First-principles data

r²SCAN+rVV10 gives the band of the bend of OH bonded to two Al (the 3rd highest in wavenumber of 4 such; 2 modes per cell) at the reacting site before the step Ru(chd)(CO)3 → Ru(chd)(CO)2* + CO (chd = 1,3-cyclohexadiene) on hydroxyl-terminated α-Al$_2$O$_3$(0001) (15.3 μ-OH/nm²) (1.4 nm² surface cell) (remark: such values missed their lab check in r2SCAN+rVV10; less sure, as it couples to atoms that were held) a harmonic vibrational frequency (intensity-weighted average) of 809 1/cm and a harmonic wavenumber after deuteration (H → D) of 639 1/cm.
rev-vdW-DF2 predicts that the band of the antisymmetric Mo-C stretch of C bonded to Co, three Mo and O (mixed with the Co-C stretch of C bonded to Co, three Mo and O; the lower in wavenumber of 2 such; one mode per cell) at the reacting site after the step CoCp(CO)2 → Co(C5H5)(CO)* + CO* on Mo(110) with no preadsorbed species (1.1 nm² surface cell) (remark: such values missed their lab check in r2SCAN+rVV10; the product may have lower forms) has a wave number (harmonic) of 300 1/cm.
DFT (PBEsol) predicts that the band of the O-H stretch of hydrogen-bonded OH bonded to Si (the higher in wavenumber of 2 such; one mode per cell) at the reacting site after the step O-H* + SiMe3(NEt2) → O-SiMe2(NEt2)* + CH4 on SiO$_2$(101) (α-cristobalite, 4.9 single silanols/nm²) (1.6 nm² surface cell) (remark: such values missed their lab check in r2SCAN+rVV10; the product may have lower forms) has a wave number (harmonic) of 3297 1/cm.
PBEsol at r²SCAN's lattice predicts that the Ga-Si pair ($\mathrm{Ga_{In}}$–$\mathrm{Si_{In}}$) in c-In$_2$O$_3$ (charge +1, C1 symmetry, local vibrational mode: the 3rd highest of 4 found about its light atoms) (remark: its lab check passed, but had no case like this) has a wave number within the harmonic approximation of 698 1/cm.
DFT (PBEsol) predicts that the band of the wag of CH2 bonded to C and Ru (the higher in wavenumber of 2 such; one mode per cell) at the reacting site after the step Ru(dmbd)(CO)3 → Ru(dmbd)(CO)2* + CO (dmbd = 2,3-dimethylbutadiene) on β-Si$_3$N$_4$(0001) (NH$_2$: 6.0 nm⁻², NH: 6.0 nm⁻²) (1.5 nm² surface cell) (remark: such values missed their lab check in r2SCAN+rVV10; the product may have lower forms) has a wave number (harmonic) of 948 1/cm.
HSE06 at r²SCAN's lattice gives the C-C pair ($\mathrm{C_{O}}$–$\mathrm{C_{O}}$) in ferroelectric orthorhombic HfO$_2$ (charge 0, at a 4-fold site of O, C1 symmetry, local vibrational mode: the 2nd highest of 2, mainly a stretch of Hf-C) (remark: its lab check passed, but had no case like this; may lie within the host's longitudinal optical band) a wave number within the harmonic approximation of 799 1/cm.
r2SCAN meta-GGA predicts that an O interstitial ($\mathrm{O_{i}}$) in MgO (charge -2, Td symmetry, local vibrational mode: the only one, 3-fold degenerate) (remark: its lab check passed, but had no case like this) has a wave number within the harmonic approximation of 831 1/cm, a harmonic frequency from the reduced set of displacements used to compare functionals of 833 1/cm and a harmonic vibrational frequency with ¹⁸O substituted for ¹⁶O at the defect O atom of 802 1/cm.
r2SCAN meta-GGA gives the Mg-F pair ($\mathrm{Mg_{Ga}}$–$\mathrm{F_{i}}$) in GaN (charge 0, Cs symmetry, local vibrational mode: the 4th highest of 6, shared by the defect's F and Mg, in a phonon gap) (remark: its lab check passed, but had no case like this) a wave number within the harmonic approximation of 483 1/cm, a harmonic vibrational wavenumber after ²⁴Mg → ²⁶Mg substitution of the defect Mg atom of 475 1/cm and a harmonic LVM frequency for ¹⁵N instead of ¹⁴N at one nitrogen located 1.50 Å from the defect fluorine of 477 1/cm.
HSE06 at r²SCAN's lattice gives the Al-F pair ($\mathrm{Al_{Y}}$–$\mathrm{F_{O}}$) in bixbyite Y$_2$O$_3$ (charge +1, C1 symmetry, local vibrational mode: the only one, mainly a stretch of O-Al) (remark: its lab check passed, but had no case like this; may lie within the host's longitudinal optical band) a wave number within the harmonic approximation of 649 1/cm.
rev-vdW-DF2 predicts that the band of the Si-Br stretch of Br bonded to Si (mixed with the motion of the slab's own bonds; one mode per cell) at the reacting site before the step Br* + H* → HBr(g) (at the two atoms of one dimer (Si-Br and Si-H)) on otherwise pristine 2×1-reconstructed silicon (001) surface (2.4 nm² surface cell) has a wave number (harmonic) of 415 1/cm.
DFT (PBEsol) gives the band of the antisymmetric deformation of CH3 bonded to N (mixed with the umbrella of CH3 bonded to N; the lower in wavenumber of 2 such; one mode per cell) at the reacting site after the step Ti(NMe2)4 → Ti(NMe2)3* + NMe2* on Ir(111) with no preadsorbed species (1.0 nm² surface cell) (remark: such values missed their lab check in r2SCAN+rVV10; the product may have lower forms) a wave number (harmonic) of 1306 1/cm.
DFT (PBEsol) gives the band of the N-C stretch of CH2 bonded to N and Ru (mixed with the N-C stretch of CH3 bonded to N; one mode per cell) at the reacting site after the step NMe2* → MeN=CH2* + H* (earlier: NMe2 is adsorbed alone) on Ru(0001) with no preadsorbed species (1.0 nm² surface cell) (remark: such values missed their lab check in r2SCAN+rVV10; the product may have lower forms) a wave number (harmonic) of 924 1/cm.